First-principles data

* cubic Y2O3, nitrogen–silicon complex (N_O–Si_Y), charge state -2, C1 symmetry: PBEsol at r2SCAN's lattice bond length r(Si–N) in the defect centre 1.728 Å
* wurtzite AlN, gallium–silicon complex (Ga_Al–Si_Al), q = -1, point group Cs: RPBE at r2SCAN's lattice smallest bond length r(Si–N) at the defect centre (72-site cell, one-point Brillouin-zone sampling) 1.695 Å